Calculated properties

## amorphous porous organosilicate (SiCOH) with a 2:3 molar ratio of methyl groups to silicon (Si27C18O45H54 structural model), one NH3 molecule, at one cell's lowest site, centred 2.47 Å from the nearest atom of the undisturbed glass, closest contact H to O 2.39 Å, at rest
r²SCAN+rVV10 results
remark: the glass is a bond-switching model
highest harmonic vibrational wavenumber of the guest in the rigid glass: 3550 cm^-1
harmonic vibrational frequency of the guest's 2nd highest mode with the glass atoms frozen: 3540 cm^-1
3rd highest harmonic vibrational wavenumber of the guest in the rigid glass: 3430 cm^-1
harmonic vibrational frequency of the guest's 4th highest mode with the glass atoms frozen: 1650 cm^-1
harmonic vibrational frequency of the guest's 5th highest mode with the glass atoms frozen: 1650 cm^-1
harmonic vibrational frequency of the guest's 6th highest mode with the glass atoms frozen: 1090 cm^-1

## normal-density amorphous SiO2 generated by bond switching, one N2 molecule, at one cell's bottleneck, in a ring of 8 Si and 8 O atoms, centred 2.03 Å from the nearest atom of the undisturbed glass, closest contact N to O 2.52 Å, at the transition state
r²SCAN+rVV10 results
remark: the glass is a bond-switching model; the top is approximate, as no saddle converged
highest harmonic vibrational wavenumber of the guest in the rigid glass: 2490 cm^-1
harmonic vibrational frequency of the guest's 2nd highest mode with the glass atoms frozen: 300 cm^-1
3rd highest harmonic vibrational wavenumber of the guest in the rigid glass: 290 cm^-1
harmonic vibrational frequency of the guest's 4th highest mode with the glass atoms frozen: 130 cm^-1
harmonic vibrational frequency of the guest's 5th highest mode with the glass atoms frozen: 110 cm^-1